Q: What does r2SCAN+rVV10 give for Al1 Cu1 O6 Sn2 in P1?
A: The volumetric mass density is 6.03 g/cc, the E$_{hull}$ (compound itself excluded from the hull) is 66 meV/atom, the cohesive energy is 5.23 eV/atom and the DOS at the Fermi level is 0.05 per eV per atom.

Q: What does r2SCAN give for Al1 In1 O5 Sr2 in Pnma?
A: The magnetic moment per atom is 0.00 μB per atom.

Q: What does r2SCAN give for Hf3 Mn2 Mo1 N3 in P4/mmm?
A: The bulk modulus is 210 GPa.

Q: What does rev-vdW-DF2 give for Br1 In3 Te4 in C2?
A: The atomic volume is 36.4 Å3/atom.

Task: estimate the r2SCAN result for C1 Co1 Mg1 in P3m1.
Answer: atomic volume 13.8 Å3/atom

Task: estimate the r2SCAN result for C6 Hf5 Nb1 in C2/m.
Answer: ΔH$_f$ -1.03 eV/atom

Q: What does HSE06 give for Au1 Ba5 Hf2 O18 Sc1 Sr1 Ti2 in Imm2?
A: The computed electronic band gap is 2.58 eV.

Q: What does r2SCAN+U give for Cu1 In1 O3 in Pnma?
A: The bulk modulus is 190 GPa.